Calculated properties

tetragonal Hf2Ge [I4/mcm] by the bands' velocities (r2SCAN, with PBEsol's spin-orbit correction) => plasma energy in r2SCAN 3.74 eV
orthorhombic TiWB3 [Cmcm], spin-orbit: if heavy by the bands' velocities (r2SCAN, with PBEsol's spin-orbit correction) => plasma energy in r2SCAN 4.75 eV
rhombohedral Ho2Pt6B [R-3m] by r2SCAN => plasma energy in r2SCAN 3.56 eV, resistivity at 300 K of a square wire 8 nm wide in r2SCAN 49.7 μΩ cm, phonon-limited resistivity at 77 K by Ziman's formula in r2SCAN 7.47 μΩ cm, Drude lifetime of the electrons at 300 K in r2SCAN 11.8 fs, rise of the phonon-limited resistivity with temperature at 300 K in r2SCAN 0.344 % per K, ratio of the highest to the lowest resistivity by direction in r2SCAN 1.71
Pd8Au2Al [C2/m] by r2SCAN => plasma energy in r2SCAN 4.23 eV, resistivity at 300 K of a square wire 8 nm wide in r2SCAN 28.1 μΩ cm, phonon-limited resistivity at 77 K by Ziman's formula in r2SCAN 2.47 μΩ cm, Drude lifetime of the electrons at 300 K in r2SCAN 19.9 fs, rise of the phonon-limited resistivity with temperature at 300 K 0.353 % per K, ratio of the highest to the lowest resistivity by direction in r2SCAN 1.76
CsCl-type LiAg [Pm-3m] by r2SCAN => plasma energy in r2SCAN 7.74 eV, resistivity at 300 K of a square wire 8 nm wide in r2SCAN 16.5 μΩ cm, phonon-limited resistivity at 77 K by Ziman's formula 1.49 μΩ cm, Drude lifetime of the electrons at 300 K in r2SCAN 10.7 fs, rise of the phonon-limited resistivity with temperature at 300 K in r2SCAN 0.362 % per K, ratio of the highest to the lowest resistivity by direction in r2SCAN 1.00
monoclinic Nd2Ta3Si4 [P21/c] by r2SCAN => plasma energy in r2SCAN 2.48 eV, resistivity at 300 K of a square wire 8 nm wide in r2SCAN 81.7 μΩ cm, phonon-limited resistivity at 77 K by Ziman's formula in r2SCAN 9.73 μΩ cm, Drude lifetime of the electrons at 300 K in r2SCAN 11.4 fs, rise of the phonon-limited resistivity with temperature at 300 K in r2SCAN 0.378 % per K, ratio of the highest to the lowest resistivity by direction 1.64
monoclinic Ba2Rh2Sn [C2/c] by the bands' velocities (r2SCAN, with PBEsol's spin-orbit correction) => plasma energy in r2SCAN 2.44 eV
rhombohedral Na5Sn2 [R-3m] by the bands' velocities (r2SCAN, with PBEsol's spin-orbit correction) => plasma energy in r2SCAN 2.80 eV